DFT results

At the r2SCAN+D3(BJ) level, an atomically thin sheet of monoclinic VTi₂Hf₂Se₁₀ (space group C2/m, #12) (2 monolayers) shows a mean NN distance of 2.569 angstrom, a thickness t measured between outermost atomic centres of 9.464 angstrom and a mean interlayer spacing ⟨d⟩ of 6.157 angstrom.
At the r2SCAN+D3(BJ) level, an atomically thin sheet of orthorhombic ThCaBr₆ (space group Pmma, #51) (1-layer) (remark: doubtful: a label or description may not fit the structure that was computed) shows a mean NN distance of 2.970 angstrom and a thickness t measured between outermost atomic centres of 10.12 angstrom.
According to DFT (r2SCAN), a (112̄0)-oriented rhombohedral Al₃InBAs₅ surface (space group R3m, #160) (t_film = 3.9 Å) has a mean NN distance of 2.294 angstrom, a film thickness (nucleus to nucleus) of 3.003 angstrom and a min. internuclear distance of 1.983 angstrom.
At the DFT (PBEsol) level, the (10-10) surface of Ni3In (space group P63/mmc) (13.7 Å film) shows a mean NN distance of 2.474 angstrom, a film thickness (nucleus to nucleus) of 12.28 angstrom and a min. internuclear distance of 2.342 angstrom.
According to DFT (r2SCAN), a (112̄0)-oriented trigonal IrMnLiO₆ surface (space group P312, #149) (t_film = 10.0 Å) has a mean NN distance of 1.807 angstrom, a film thickness (nucleus to nucleus) of 10.25 angstrom and a min. internuclear distance of 1.587 angstrom.
At the DFT (PBEsol) level, a (100)-oriented film of Ca₄GeS₅ (approximately 9 Å thick, indexed in the ordered unit cell, with Zn on the outermost Ca sites) shows a mean NN distance of 2.435 angstrom, a thickness t measured between outermost atomic centres of 7.977 angstrom and a distance from a substituted site to the nearest host atom in the film of 2.200 angstrom.
According to DFT (r2SCAN), a (010)-oriented monoclinic Sr₄O₃F₂ surface (space group C2/m, #12) (t_film = 7.2 Å) has a mean NN distance of 2.348 angstrom, a film thickness (nucleus to nucleus) of 5.554 angstrom and a min. internuclear distance of 2.267 angstrom.
At the DFT (PBEsol) level, a (100)-oriented tetragonal GdKTe₄ surface (space group P4/nbm, #125) (t_film = 13.5 Å) shows a mean NN distance of 2.984 angstrom, a film thickness (nucleus to nucleus) of 12.06 angstrom and a min. internuclear distance of 2.797 angstrom.
At the DFT (PBEsol) level, a (112̄0)-oriented film of Ir₂YO₆ (approximately 10 Å thick, indexed in the ordered unit cell, with N on the outermost O sites) shows a mean NN distance of 1.927 angstrom, a thickness t measured between outermost atomic centres of 9.729 angstrom and a distance from a substituted site to the nearest host atom in the film of 1.695 angstrom.
At the hybrid DFT (HSE06) level, the (100) surface of CsCdAs (space group P4/nmm) (9.2 Å film) shows a mean NN distance of 3.010 angstrom, a film thickness (nucleus to nucleus) of 7.592 angstrom and a min. internuclear distance of 2.638 angstrom.
According to DFT (r2SCAN), a (100)-oriented monoclinic Ni₃Pt₄Co₂ surface (space group C2/m, #12) (t_film = 12.2 Å) has a mean NN distance of 2.517 angstrom, a film thickness (nucleus to nucleus) of 10.72 angstrom and a min. internuclear distance of 2.407 angstrom.
According to DFT (r2SCAN), a (101)-oriented tetragonal SnCoTi₄ surface (space group P4/mcc, #124) (t_film = 4.0 Å) has a mean NN distance of 2.423 angstrom, a film thickness (nucleus to nucleus) of 3.350 angstrom and a min. internuclear distance of 2.170 angstrom.
According to DFT (r2SCAN), the (10-10) surface of Hf3Ti3Ge2Si (space group P-62m) (18.1 Å film) has a mean NN distance of 2.645 angstrom, a film thickness (nucleus to nucleus) of 16.57 angstrom and a min. internuclear distance of 2.514 angstrom.
At the DFT (PBEsol) level, a (001)-oriented film of Ir₂Mo (t_film ≈ 11 Å, surface ∥ parent {0001}_hex, Co replacing the outermost Ir) shows a mean NN distance of 2.569 angstrom, a thickness t measured between outermost atomic centres of 8.460 angstrom and a distance from a substituted site to the nearest host atom in the film of 2.496 angstrom.
According to DFT (r2SCAN), the (100) surface of Li2CN2 (space group I4/mmm) (5.5 Å film) has a mean NN distance of 1.533 angstrom, a film thickness (nucleus to nucleus) of 3.545 angstrom and a min. internuclear distance of 1.230 angstrom.
According to DFT (PBEsol), a (010)-oriented monoclinic SnIrTe₄ surface (space group C2/m, #12) (t_film = 6.1 Å) has a mean NN distance of 2.640 angstrom, a film thickness (nucleus to nucleus) of 4.538 angstrom and a min. internuclear distance of 2.521 angstrom.
According to DFT (r2SCAN), a (001)-oriented tetragonal LaCa₄Se₅ surface (space group I4/mmm, #139) (t_film = 14.8 Å) has a mean NN distance of 2.943 angstrom, a film thickness (nucleus to nucleus) of 12.09 angstrom and a min. internuclear distance of 2.882 angstrom.
At the hybrid DFT (HSE06) level, a (100)-oriented orthorhombic ordered Rb₀.₅Li₀.₅Cl surface (space group Cmcm, #63) (t_film = 8.2 Å) shows a mean NN distance of 2.543 angstrom, a film thickness (nucleus to nucleus) of 6.825 angstrom and a min. internuclear distance of 2.244 angstrom.
According to DFT (r2SCAN), a (101)-oriented tetragonal In₄Ca₉ surface (space group I4/m, #87) (t_film = 4.9 Å) has a mean NN distance of 3.248 angstrom, a film thickness (nucleus to nucleus) of 3.476 angstrom and a min. internuclear distance of 3.200 angstrom.
According to DFT (r2SCAN), a (001)-oriented monoclinic Ni₂Ir₅Fe₂ surface (space group C2/m, #12) (t_film = 11.1 Å) (remark: not the ground state) has a mean NN distance of 2.562 angstrom, a film thickness (nucleus to nucleus) of 9.377 angstrom and a min. internuclear distance of 2.500 angstrom.
At the DFT (r2SCAN) level, a (110)-oriented orthorhombic Al₈Cu₂Co₃ surface (space group Cmmm, #65) (t_film = 19.6 Å) shows a mean NN distance of 2.410 angstrom, a film thickness (nucleus to nucleus) of 17.97 angstrom and a min. internuclear distance of 2.324 angstrom.
According to DFT (PBEsol), a (110)-oriented film of Ni₃Sr₂ (ca. 9 Å thick, outermost strontium exchanged for calcium) has a mean NN distance of 2.523 angstrom, a thickness t measured between outermost atomic centres of 7.862 angstrom and a distance from a substituted site to the nearest host atom in the film of 2.702 angstrom.
According to DFT (PBEsol), a (010)-oriented orthorhombic ordered Hf₀.₅Ti₀.₅Ge₂ surface (space group Amm2, #38) (t_film = 7.4 Å) has a mean NN distance of 2.598 angstrom, a film thickness (nucleus to nucleus) of 6.234 angstrom and a min. internuclear distance of 2.510 angstrom.
According to DFT (r2SCAN), a (010)-oriented orthorhombic ordered LaP₀.₂As₀.₈ surface (space group Immm, #71) (t_film = 6.1 Å) has a mean NN distance of 2.959 angstrom, a film thickness (nucleus to nucleus) of 3.144 angstrom and a min. internuclear distance of 2.892 angstrom.
At the hybrid DFT (HSE06) level, a (100)-oriented tetragonal Zn₂CdO₃ surface (space group I4̄m2, #119) (t_film = 5.0 Å) shows a mean NN distance of 1.948 angstrom, a film thickness (nucleus to nucleus) of 3.364 angstrom and a min. internuclear distance of 1.867 angstrom.
According to DFT (r2SCAN), the (001) surface of Fe4Pt3Pd2 (space group C2/m) (15.3 Å film) has a mean NN distance of 2.548 angstrom, a film thickness (nucleus to nucleus) of 14.05 angstrom and a min. internuclear distance of 2.437 angstrom.
At the DFT (PBEsol) level, a (010)-oriented monoclinic Cu₃Ni₂Pt surface (space group Cm, #8) (t_film = 7.8 Å) shows a mean NN distance of 2.431 angstrom, a film thickness (nucleus to nucleus) of 6.490 angstrom and a min. internuclear distance of 2.361 angstrom.
According to DFT (PBEsol), a (010)-oriented orthorhombic Li₅NBr₂ surface (space group Immm, #71) (t_film = 6.0 Å) has a mean NN distance of 2.018 angstrom, a film thickness (nucleus to nucleus) of 4.289 angstrom and a min. internuclear distance of 1.846 angstrom.
At the DFT (r2SCAN) level, a (100)-oriented orthorhombic PtLa surface (space group Cmcm, #63) (t_film = 7.9 Å) shows a mean NN distance of 2.895 angstrom, a film thickness (nucleus to nucleus) of 5.992 angstrom and a min. internuclear distance of 2.869 angstrom.
At the r2SCAN+D3(BJ) level, a sheet of Hf4ZrSe8Te2 (space group Cm) (2 layers) shows a mean NN distance of 2.692 angstrom, a thickness t measured between outermost atomic centres of 10.08 angstrom and a mean interlayer spacing ⟨d⟩ of 6.378 angstrom.
According to hybrid DFT (HSE06), a (0001)-oriented hexagonal LaBr₃ surface (space group P6₃/m, #176) (t_film = 6.7 Å) has a mean NN distance of 2.969 angstrom, a film thickness (nucleus to nucleus) of 4.944 angstrom and a min. internuclear distance of 2.913 angstrom.
According to hybrid DFT (HSE06), a (112̄0)-oriented hexagonal CdBaOS surface (space group P6₃mc, #186) (t_film = 6.3 Å) has a mean NN distance of 2.275 angstrom, a film thickness (nucleus to nucleus) of 4.370 angstrom and a min. internuclear distance of 2.058 angstrom.